MACE-MPA-0+D3(BJ) (machine-learned potential) predicts that 2H-WSe2 (space group P63/mmc) (+2% biaxial strain in the (0001) plane) has an energy relative to the unstrained cell of 10.65 meV/atom and a mean in-plane stress, positive in tension of 4.002 GPa.
PET-OMat-S (machine-learned potential) gives BiBaO$_2$Cl (space group Cmcm, No. 63) (biaxial ε$_∥$ = -2%, (001) plane) an energy relative to the unstrained cell of 4.542 meV/atom and a mean in-plane stress, positive in tension of -1.609 GPa.
PET-OMAD-S (machine-learned potential) gives K2AgGaCl6 (space group Fm-3m) (-1.5% biaxial strain in the (111) plane, other dimensions held) an energy relative to the unstrained cell of 2.765 meV/atom and a mean in-plane stress, positive in tension of -1.231 GPa.
DFT-PBEsol gives a nanosheet of Tl$_4$O$_3$ (thallium oxide) (strained -1% along both in-plane axes) an energy relative to the unstrained cell of 1.511 meV/atom and a mean in-plane stress, positive in tension of -0.819 N/m.
GFN1-xTB (tight binding) predicts that Cu (space group Fm-3m) (+1.6% uniaxial strain along [111]) has an energy relative to the unstrained cell of 0.268 meV/atom and a uniaxial stress, positive in tension of 0.675 GPa.
MACE-MPA-0+D3(BJ) (machine-learned potential) gives MgCd$_2$ZnTe$_4$ (magnesium cadmium zinc telluride) (space group Cm, No. 8) (+1% [001] uniaxial strain) an energy relative to the unstrained cell of 0.387 meV/atom and a uniaxial stress, positive in tension of 0.382 GPa.
PET-MAD-S 1.6 (machine-learned potential) gives GeSiO$_4$ (space group C2, No. 5) (+1.5% strain along [100], no Poisson relaxation) an energy relative to the unstrained cell of 0.786 meV/atom and a uniaxial stress, positive in tension of 1.104 GPa.
DFT-r2SCAN gives Pt$_2$Ti$_2$SiGe (space group P$\bar{4}$m2, No. 115) (-2.4% [100] uniaxial strain) an energy relative to the unstrained cell of 6.139 meV/atom and a uniaxial stress, positive in tension of -4.665 GPa.
rev-vdW-DF2 gives MoTeO$_6$ (space group Pmn2$_1$, No. 31) (biaxial ε$_∥$ = -2%, (010) plane) an energy relative to the unstrained cell of 8.135 meV/atom and a mean in-plane stress, positive in tension of -5.272 GPa.
MEAM (force field) predicts that intermetallic Fe$_3$CoMnNi (space group P4mm, No. 99) (+2.4% shear deformation between [001] and [110]) has an energy relative to the unstrained cell of 1.574 meV/atom and a shear stress of 1.810 GPa.
DFT-PBEsol gives Ba2TiSnO6 (space group P4/mmm) (+2% biaxial strain in the (001) plane) an energy relative to the unstrained cell of 10.26 meV/atom and a mean in-plane stress, positive in tension of 5.914 GPa.
PET-OMat-S (machine-learned potential) predicts that MgZnO$_2$ (magnesium zinc oxide) (space group P3m1, No. 156) (+2% (0001) biaxial strain, out-of-plane dimension fixed) has an energy relative to the unstrained cell of 8.421 meV/atom and a mean in-plane stress, positive in tension of 5.281 GPa.
PET-OMat-S (machine-learned potential) predicts that intermetallic Fe$_3$Ni$_2$ (space group P4/mmm, No. 123) (biaxial ε$_∥$ = +1.2%, (001) plane) has an energy relative to the unstrained cell of 2.071 meV/atom and a mean in-plane stress, positive in tension of 2.351 GPa.
rev-vdW-DF2 predicts that GeGa$_2$Te$_4$ (space group R3m, No. 160) (biaxial ε$_∥$ = -0.8%, (0001) plane) has an energy relative to the unstrained cell of 1.035 meV/atom and a mean in-plane stress, positive in tension of -0.774 GPa.
PET-OMat-S (machine-learned potential) predicts that beta-PtO$_2$ (space group Pnnm, No. 58) (biaxial ε$_∥$ = +2.4%, (001) plane) has an energy relative to the unstrained cell of 12.26 meV/atom and a mean in-plane stress, positive in tension of 7.096 GPa.
optB88-vdW predicts that a sheet of VReS4 (+4.5% uniaxial strain along a shortest lattice vector, other dimensions held) has an energy relative to the unstrained cell of 22.04 meV/atom and a uniaxial stress, positive in tension of 5.222 N/m.
DFT-PBEsol gives wadsleyite (Mg2SiO4) (space group Imma) (+1% uniaxial strain along [001]) an energy relative to the unstrained cell of 0.557 meV/atom and a uniaxial stress, positive in tension of 2.073 GPa.
WC predicts that MgZnSe$_2$ (magnesium zinc selenide) (space group P4/mmm, No. 123) (+4.5% shear deformation between [110] and [001]) has an energy relative to the unstrained cell of 4.885 meV/atom and a shear stress of 1.749 GPa.
PET-OMAD-S (machine-learned potential) predicts that Sn$_5$SSe$_4$ (space group R$\bar{3}$m, No. 166) (biaxial ε$_∥$ = +1%, (0001) plane) has an energy relative to the unstrained cell of 0.850 meV/atom and a mean in-plane stress, positive in tension of 0.540 GPa.
SevenNet-l3i5 (machine-learned potential) gives Ba$_2$PCl (space group R$\bar{3}$m, No. 166) (biaxial ε$_∥$ = -1.5%, (10$\bar{1}$0) plane) an energy relative to the unstrained cell of 3.189 meV/atom and a mean in-plane stress, positive in tension of -0.967 GPa.
MACE-MPA-0 (machine-learned potential) gives HfZrN$_2$ (hafnium zirconium nitride) (space group P$\bar{3}$m1, No. 164) (-0.75% [11$\bar{2}$0] uniaxial strain) an energy relative to the unstrained cell of 0.850 meV/atom and a uniaxial stress, positive in tension of -3.047 GPa.
DFT-PBEsol gives Bi$_4$AsO$_4$I (space group C2/m, No. 12) (-0.75% [001] uniaxial strain) an energy relative to the unstrained cell of 0.294 meV/atom and a uniaxial stress, positive in tension of -0.631 GPa.
DFT-PBEsol predicts that WPO5 (space group Pnma) (+2% uniaxial strain along [010], other dimensions held) has an energy relative to the unstrained cell of 3.752 meV/atom and a uniaxial stress, positive in tension of 4.719 GPa.
DFT-PBE predicts that GaCsS$_2$-mC16 (space group C2/c, No. 15) (biaxial ε$_∥$ = +1.2%, (001) plane) has an energy relative to the unstrained cell of 0.279 meV/atom and a mean in-plane stress, positive in tension of 0.238 GPa.
DFT-PBE predicts that Rb$_2$ScAgBr$_6$ (rubidium scandium silver bromide) (space group Fm$\bar{3}$m, No. 225) (biaxial ε$_∥$ = +1.5%, (111) plane) has an energy relative to the unstrained cell of 1.444 meV/atom and a mean in-plane stress, positive in tension of 0.441 GPa.
DFT-PBE gives HfZr$_2$TiO$_8$ (hafnium zirconium titanium oxide) (space group Cmm2, No. 35) (biaxial ε$_∥$ = +1.6%, (001) plane) an energy relative to the unstrained cell of 5.925 meV/atom and a mean in-plane stress, positive in tension of 4.940 GPa.
SevenNet-l3i5 (machine-learned potential) predicts that Zr$_6$NiTe$_2$ (zirconium nickel telluride) (space group P$\bar{6}$2m, No. 189) (biaxial ε$_∥$ = -2.4%, (10$\bar{1}$0) plane) has an energy relative to the unstrained cell of 9.973 meV/atom and a mean in-plane stress, positive in tension of -3.218 GPa.
DFT (LDA) predicts that Mo3VS7Se (space group P3m1) (-1.5% biaxial strain in the (0001) plane, other dimensions held) (remark: doubtful) has an energy relative to the unstrained cell of 7.205 meV/atom and a mean in-plane stress, positive in tension of -4.555 GPa.
DFT-PBEsol predicts that D019 Al$_3$Y (-3.6% (0001) biaxial strain, out-of-plane dimension fixed) (remark: doubtful) has an energy relative to the unstrained cell of 29.49 meV/atom.
DFT-PBE predicts that InSc3O6 (space group Cm) (+2.4% biaxial strain in the (010) plane) has an energy relative to the unstrained cell of 12.18 meV/atom and a mean in-plane stress, positive in tension of 6.604 GPa.
rSCAN predicts that rhombohedral GeSe (space group R3m) (-1% biaxial strain in the (0001) plane) (remark: doubtful: it relaxed to a cell whose proportions differ from the given one's by over 8%) has an energy relative to the unstrained cell of 1.049 meV/atom and a mean in-plane stress, positive in tension of -0.716 GPa.
DFT (LDA) predicts that Na$_2$HgO$_2$ (sodium mercury oxide) (space group I4/mmm, No. 139) (biaxial ε$_∥$ = +0.8%, (001) plane) has an energy relative to the unstrained cell of 0.674 meV/atom and a mean in-plane stress, positive in tension of 0.937 GPa.